Computed values

## zincblende CdTe, H_i-Ag_Cd associate, charge 0, atom: Te with 1 Ag at 2.72 Å and 3 Cd at 2.81 to 2.82 Å, 2.7 Å from the defect
PBEsol ΔSCF on r²SCAN geometries results
remark: such values missed their lab check, which had only other elements
core-level Te 3d binding-energy shift (relative to the perfect crystal): -0.12 eV

## CuAu-I ordered InGaAs2 in P-4m2, Be on Ga's site next to Te on As's site, In and Ga in alternate (001) planes (the real alloy is mostly random), charge 0, atom: Te with 1 Be at 2.56 Å, 1 Ga at 2.72 Å and 2 In at 2.84 Å, part of the defect
r²SCAN ΔSCF results
remark: such values missed their lab check, which had only other elements; one k-point can split like atoms by about 0.3 eV
core-level Te 3d binding-energy shift (relative to Te on As's site at charge +1): -0.31 eV
initial-state part of the Te 3d shift (relative to Te on As's site at charge +1): -0.35 eV
final-state (screening) part of the Te 3d shift (relative to Te on As's site at charge +1): 0.04 eV